Simulation summary

Within GGA-PBEsol, Ga3Nb [I4/mmm] (at 10 GPa) is found to have a lowest zone-center optical phonon frequency (negative if imaginary) of 102.8 1/cm.
SnHfO4 [Cmmm] (+1.6% biaxial strain in the (001) plane) was studied in CHGNet 0.3.0+D3(BJ) (machine-learned potential), where its lowest zone-center optical phonon frequency (negative if imaginary) equals 102.4 1/cm.
alpha-trilithium nitride (+2% biaxial strain in the (0001) plane) was studied in GGA-PBEsol, where its lowest zone-center optical phonon frequency (negative if imaginary) equals -38.94 1/cm.
SnZnO2 [P4mm] (at 2 GPa) was studied in PBE+D3(BJ), where its lowest zone-center optical phonon frequency (negative if imaginary) equals 149.8 1/cm.
cubic Laves phase Ni2La (-4.5% biaxial strain in the (001) plane) was studied in GGA-PBE, where its lowest zone-center optical phonon frequency (negative if imaginary) equals 90.11 1/cm.
BaLi2SnSe4 [I-42m] was studied in PET-OMat-S (machine-learned potential), where its lowest zone-center optical phonon frequency (negative if imaginary) equals 60.48 1/cm.
Ga3AsP2O12 [C2] (-0.8% biaxial strain in the (100) plane) was studied in GGA-PBEsol, where its lowest zone-center optical phonon frequency (negative if imaginary) equals 48.80 1/cm, its average high-frequency dielectric constant equals 2.899 and its directionally averaged long-wavelength refractive index equals 1.703.
Ga2InN2Sb [Imm2] was studied in PET-OMat-S (machine-learned potential), where its lowest zone-center optical phonon frequency (negative if imaginary) equals 60.76 1/cm.